{"compound": "1-µm-thick AlAs layer doped at 1 × 10¹⁵ cm⁻³", "method": "VASP (mBJ)", "breakdown voltage [V]": 50.6, "electrons' ionisation threshold [eV]": 3.51, "field at which holes ionise 10⁴ times per cm [MV/cm]": 0.589}
{"compound": "10 µm of 4H-GaN, doped to 2e15 cm⁻³", "method": "VASP (PBE)", "breakdown voltage [V]": 1690, "log10 of the tunnelling current at breakdown [A/cm²]": -0.848, "electrons' drift velocity at breakdown [10⁷ cm/s]": 1.03, "holes' ionisation threshold [eV]": 2.98}
{"compound": "20-µm-thick diamond-cubic carbon drift layer doped at 2×10¹⁵ cm⁻³", "method": "PBE bands corrected to HSE06 with PBE electron-phonon scattering, in energy-diffusion and device equations", "breakdown voltage [V]": 3640}
{"compound": "10 µm thick, 5×10¹⁶ cm⁻³ doped wurtzite BN drift region", "method": "VASP (PBE)", "breakdown voltage [V]": 1510, "field at which electrons ionise 10⁴ times per cm [MV/cm]": 8.79, "holes' ionisation threshold [eV]": 7.24}
{"compound": "1.5 µm of Ga2AsP, doped to 1e15 cm⁻³", "method": "VASP (PBE)", "breakdown voltage [V]": 50.6, "log10 of the tunnelling current at breakdown [A/cm²]": -9.93, "electrons' ionisation threshold [eV]": 2.55}
{"compound": "layer of sphalerite-structure SiC 11 micrometres thick containing 7 × 10¹⁵ dopants per cubic centimetre", "method": "PBE bands corrected to HSE06 with PBE electron-phonon scattering, in energy-diffusion and device equations", "breakdown voltage [V]": 622, "peak field at breakdown [MV/cm]": 1.23}
{"compound": "20-µm-thick 4H-BP layer with a doping concentration of 3 × 10¹⁵ cm⁻³", "method": "Quantum ESPRESSO (PBE)", "breakdown voltage [V]": 956, "peak field at breakdown [MV/cm]": 1.03, "field at which electrons ionise 10⁴ times per cm [MV/cm]": 1.26, "electrons' drift velocity at breakdown [10⁷ cm/s]": 0.871}